Computed values

At the DFT (LDA) level, hexagonal NbSiC2 (P63mc) shows an a-axis lattice constant of 3.161 Å and a cell parameter along the c axis of 10.97 Å.
At the PBE+D3(BJ) level, substitutional antimony on the molybdenum site (Sb_Mo) in hexagonal molybdenum vanadium sulfide MoVS4 (P-6m2) (on 1 of 4 sublattice sites) shows an a-axis lattice constant of 3.225 Å, a cell parameter along the c axis of 11.69 Å, an average distance from the dopant site to its 6 nearest neighbors of 2.536 Å and an atomic volume change ΔΩ/Ω0 of 4.118 %.
At the DFT-PBEsol level, substitutional carbon on the nitrogen site (C_N) (next to 4 Nb and 2 Ta) in orthorhombic ordered Ta0.5Nb0.5N (Pmm2) (with 12.5% carbon) shows an a-axis lattice constant of 2.858 Å, a unit-cell parameter b of 2.942 Å, a cell parameter along the c axis of 5.096 Å, an average distance from the dopant site to its 6 nearest neighbors of 2.214 Å and an atomic volume change ΔΩ/Ω0 of 0.548 %.
According to DFT-r2SCAN, substitutional phosphorus on the antimony site (P_Sb) in cubic sodium orthoantimonate (P-43n) (on 1 of 4 sublattice sites) has an a-axis lattice constant of 6.125 Å, an average distance from the dopant site to its 4 nearest neighbors of 1.555 Å and an atomic volume change ΔΩ/Ω0 of -3.376 %.